Computed values

VTiZrHfS8 [P2/m], keeping the HfZrTiSnS8 lattice by r2SCAN+rVV10 → mean distance to the closest neighbouring atom 2.467 Å, average distance from the V site to its 6 nearest neighbors 2.441 Å
YTiMoIr2 intermetallic [I-4m2] by DFT-PBEsol → wavenumber of the lowest-lying optical phonon at the Brillouin zone centre (negative if imaginary) 112.7 cm-1
Mn2Al2Si (manganese aluminum silicide) [P-3m1] by DFT-PBEsol → polycrystalline transverse sound velocity 3.771 km/s, Debye temperature from elastic constants 522.3 K
Au8Mg3 [C2/m] by DFT (r2SCAN) → average distance from the Mg site to its 12 nearest neighbors 2.905 Å
Pt2Co5Ni3 intermetallic [P3m1], under 20 GPa by EAM (force field) → V/N 11 A^3/atom
L12 Al3Pu by TM → D(E) averaged from about 0.4 eV below to about 0.4 eV above EF 1.007 states/eV per atom, largest local spin magnetic moment μ_spin 5.117 Bohr magnetons
ordered Sn0.625Ge0.375O [P4mm], P4mm-ordered, unlike-pair fraction 17% by SCAN (remark: doubtful: it includes the strain energy of another functional's geometry) → energy measured from that of the P4mm ordering with an unlike-pair fraction of 50% 1.765 meV atom⁻¹
AgGaS2 (silver gallium sulfide) [R-3m], +0.75% [11-20]/[1-100] shear strain by DFT (r2SCAN) (remark: doubtful) → electron effective mass m* 0.33 m_e
Ta3NbW2C3 (tantalum niobium tungsten carbide) [P3m1], P3m1-ordered, unlike-pair fraction 0% by r2SCAN+SOC → D(E) averaged from about 0.4 eV below to about 0.4 eV above EF 0.336 states/eV per atom
PtPd2Cu9 intermetallic [P4/mmm] by EAM (force field) → G_VRH 38.58 GPa, isotropic Young's modulus in the Voigt–Reuss–Hill (VRH) scheme 104.9 GPa, C11 148.4 GPa, C12 115.5 GPa, C13 112.0 GPa, C33 147.7 GPa
Bi2Ca5OSe [P4/mmm] by MACE-MPA-0 (machine-learned potential) → G_VRH 29.97 GPa, isotropic Young's modulus in the Voigt–Reuss–Hill (VRH) scheme 71.73 GPa, C11 80.86 GPa, C12 16.50 GPa, C13 19.97 GPa, C33 80.37 GPa
TiRe2S4Se2 [P3m1], at 4 GPa by r2SCAN+D3(BJ) → V/N 19 A^3/atom
C2F6Br5SeTa [Cmc21] by r2SCAN+D3(BJ) (remark: doubtful) → electron effective mass m* 4.87 m_e
Na4SrAs2 [R-3m] by DFT (r2SCAN) → crystal density 3.078 g/cc, mean distance to the closest neighbouring atom 2.981 Å, lattice parameter a 4.946 Å, unit-cell edge length c 25.17 Å, avg. 1NN shell distance (Na site) 3.149 Å
InGaAl8As4P6 [Pm] by DFT-PBEsol → V/N 22 A^3/atom
NaTaO2 [P63/mmc] by vdW-DF-C09 → incompressibility 166 GPa